Computed values

We ran r2SCAN+rVV10 on Bi2NF3 (C2, no. 5) (without spin polarization) and found that its formation enthalpy is -1.5 eV atom⁻¹.
When K3Ba5Au10Sn2 (R-3m, no. 166) (without spin polarization) is calculated with DFT (PBE), the formation enthalpy is -0.6 eV atom⁻¹.
We ran DFT (r2SCAN) on Ca3Ni7B2 (R-3m, no. 166) and found that its formation enthalpy is -0.3 eV atom⁻¹.
We ran DFT (r2SCAN) on Ba5Pd4As4 (Immm, no. 71) and found that its formation enthalpy is -1.1 eV atom⁻¹.
When SrMgS2 (R-3m, no. 166) is calculated with DFT (r2SCAN), the formation enthalpy is -2.0 eV atom⁻¹.
When WRh2 (Cmcm, no. 63) is calculated with DFT (r2SCAN), the formation enthalpy is -0.2 eV atom⁻¹.
We ran DFT (r2SCAN) on TmCuAs2 (I4/mmm, no. 139) and found that its formation enthalpy is -0.9 eV atom⁻¹.
When PbMgCl6 (P312, no. 149) is calculated with r2SCAN+rVV10, the formation enthalpy is -1.4 eV atom⁻¹.
We ran r2SCAN+rVV10 on GaAlWO6 (P312, no. 149) and found that its formation enthalpy is -2.5 eV atom⁻¹.
We ran r2SCAN+rVV10 on Ac2RuGa (Pmmn, no. 59) and found that its formation enthalpy is -0.4 eV atom⁻¹.
When SrMg2 Laves phase is calculated with DFT (r2SCAN), the formation enthalpy is -0.1 eV atom⁻¹. In the lab, SrMg2 (P63/mmc) shows a formation enthalpy of -21.3 kJ/mol (MgZn2 type (C14), 298 K).
We ran DFT (r2SCAN) on Ni3SnTe2 (P63/mmc, no. 194) and found that its formation enthalpy is -0.2 eV atom⁻¹.
We ran r2SCAN+rVV10 on NbSe2Br2 (P-1) and found that its formation enthalpy is -0.9 eV atom⁻¹.
When α-Sr2V2O7 (P-1) is calculated with PBE0, the formation enthalpy is -2.9 eV atom⁻¹.
When CsSiHS (P21/m) is calculated with r2SCAN+rVV10, the formation enthalpy is -0.8 eV atom⁻¹.
When LaPdAl2 (Cmcm, no. 63) is calculated with DFT (r2SCAN), the formation enthalpy is -0.8 eV atom⁻¹.